Ta on W's site in free-standing monolayer WS2 (2H) under 2% biaxial tension
functional: rev-vdW-DF2
remark: a lower bound, as the guest's own compounds aren't counted; not checked against measurements
defect formation energy in the neutral charge state, W-rich limit, bulk bcc Ta as the Ta reservoir: -0.71 eV
defect formation energy in the neutral charge state, S-rich limit, bulk bcc Ta as the Ta reservoir: -3.16 eV